Simulation summary

Task: estimate the r²SCAN+rVV10 with HSE06 band edges result for LaCuOS (101)/SrMg$_{2}$Sb$_{2}$ (0001).
Answer: valence-band offset (LaCuOS minus SrMg$_{2}$Sb$_{2}$) -1.22 eV and conduction-band offset (LaCuOS minus SrMg$_{2}$Sb$_{2}$) 0.35 eV

Task: estimate the r²SCAN+rVV10 with HSE06 band edges result for R-3m SrCN2(01-12) on P63/mmc MoS2(0001).
Answer: valence-band offset (SrCN$_{2}$ minus MoS$_{2}$) 0.17 eV and conduction-band offset (SrCN$_{2}$ minus MoS$_{2}$) 3.13 eV

Q: What does r²SCAN+rVV10 with HSE06 band edges give for Fd-3m La2Hf2O7(110) on F-43m ScAuSn(110)?
A: The valence-band offset (La$_{2}$Hf$_{2}$O$_{7}$ minus ScAuSn) is -3.98 eV and the conduction-band offset (La$_{2}$Hf$_{2}$O$_{7}$ minus ScAuSn) is 1.77 eV.

Task: estimate the r²SCAN+rVV10 result for CdTe (110)/AgInTe$_{2}$ (110) (remark: not checked against measurements).
Answer: valence-band offset (CdTe minus AgInTe$_{2}$) -0.31 eV and conduction-band offset (CdTe minus AgInTe$_{2}$) 0.23 eV

Q: What does r²SCAN+rVV10 with HSE06 band edges give for La$_{2}$SiO$_{5}$ (100)/AlP (111)A?
A: The valence-band offset (La$_{2}$SiO$_{5}$ minus AlP) is -2.81 eV and the conduction-band offset (La$_{2}$SiO$_{5}$ minus AlP) is 1.17 eV.

Task: estimate the r²SCAN+rVV10 with HSE06 band edges result for HgI$_{2}$ (001)/Ag$_{2}$SeO$_{4}$ (001).
Answer: valence-band offset (HgI$_{2}$ minus Ag$_{2}$SeO$_{4}$) 0.07 eV and conduction-band offset (HgI$_{2}$ minus Ag$_{2}$SeO$_{4}$) -0.20 eV

Task: estimate the r²SCAN+rVV10 with HSE06 band edges result for InGaAs$_{2}$ (100) [zincblende (110)]/MnO (100).
Answer: valence-band offset (InGaAs$_{2}$ minus MnO) 0.79 eV and conduction-band offset (InGaAs$_{2}$ minus MnO) -1.66 eV

Q: What does r²SCAN+rVV10 with HSE06 band edges give for P21/c As2Se3(010) on Fm-3m K2Pt(110)?
A: The valence-band offset (As$_{2}$Se$_{3}$ minus K$_{2}$Pt) is 0.32 eV and the conduction-band offset (As$_{2}$Se$_{3}$ minus K$_{2}$Pt) is 0.46 eV.

Task: estimate the r²SCAN+rVV10 with HSE06 band edges result for ZnGeAs$_{2}$ (100)/Si (100), fit 2 (remark: this method missed its lab check).
Answer: valence-band offset (ZnGeAs$_{2}$ minus Si) 0.38 eV and conduction-band offset (ZnGeAs$_{2}$ minus Si) 0.29 eV

Q: What does r²SCAN+rVV10 with HSE06 band edges give for Mg$_{3}$NF$_{3}$ (100)/Si (100)?
A: The valence-band offset (Mg$_{3}$NF$_{3}$ minus Si) is -3.08 eV and the conduction-band offset (Mg$_{3}$NF$_{3}$ minus Si) is 1.29 eV.

Q: What does r²SCAN+rVV10 with HSE06 band edges give for I4/mmm Ba2HfS4(001) on Immm RbO(001)?
A: The valence-band offset (Ba$_{2}$HfS$_{4}$ minus RbO) is -1.12 eV and the conduction-band offset (Ba$_{2}$HfS$_{4}$ minus RbO) is -3.00 eV.

Task: estimate the r²SCAN+rVV10 with HSE06 band edges result for TeO$_{3}$ (11-20)/RbSmS$_{2}$ (10-14) (remark: 4f levels left out).
Answer: valence-band offset (TeO$_{3}$ minus RbSmS$_{2}$) -2.52 eV and conduction-band offset (TeO$_{3}$ minus RbSmS$_{2}$) -2.46 eV